crystal	space group	method	result
triclinic ZnNi2AsO6	P1, No. 1	r2SCAN+U	As quadrupolar coupling constant CQ (absolute value) 26.5 MHz; highest ν_NQR(As) 13.6 MHz
orthorhombic BaSrPt2Sn4	Amm2, No. 38	r²SCAN	minimum Pt–Sn interatomic distance 2.76 Å; minimum Ba–Pt interatomic distance 3.38 Å; minimum Sr–Pt interatomic distance 3.39 Å
triclinic CuH10As4O16	P-1, No. 2	r2SCAN+U+rVV10	Bader partial charge averaged over Cu sites 1.33 e; Bader partial charge averaged over H sites 0.66 e; Bader partial charge averaged over As sites 2.85 e; Bader partial charge averaged over O sites -1.21 e
orthorhombic ordered Cs0.25Li0.75Cl	Cmcm, No. 63	HSE	theoretical minimum direct band gap 6.77 eV; theoretical SOC-corrected band gap 6.76 eV
tetragonal Ba5AuBi2O	P4/mmm, No. 123	r2SCAN+rVV10	minimum Ba–O interatomic distance 2.60 Å; minimum Ba–Au interatomic distance 3.11 Å; minimum Ba–Bi interatomic distance 3.64 Å
orthorhombic InGa6Sn	Amm2, No. 38	r²SCAN	bare conduction-electron plasma energy Ep 8.78 eV; minimum unscreened ħω_p over polarizations 8.57 eV; lowest plasmon excitation energy 13.28 eV; −ε′/ε″ (633 nm) 1.4; αs (opaque sample) 13 %; visible light transmission (VLT) through a 10 nm film 10 %
orthorhombic Mg14SiBi	Amm2, No. 38	r²SCAN	width of the energy range where the principal components of Re ε differ in sign 0.00 eV; average interband dielectric loss factor ε″ over the 800–2500 nm band 81
monoclinic ordered CoTe1.5Se0.5	C2/m, No. 12	r2SCAN+rVV10	CIELAB lightness L* 78; redness (a*) -3; CIELAB b* 2; C* value in CIELAB color space 3